Calculated properties

With r²SCAN+rVV10, we obtain for a Se atom (bonded to 2 H, and to Ni of the surface) of intact adsorbed H2Se on pristine (010) facet of Pnma NiSi (smallest lattice constant b) (adsorbed at an areal density of 0.89/nm²) (remark: the thin slab distorts; the surface is metastable, as it has a lower form; at best metastable, as a reacted form is lower) a bond length Se-H of 1.48 Å, a bond length Se-Ni (to the surface) of 2.42 Å and a height above the adsorbate-free surface's top heavy atom of 2.4 Å.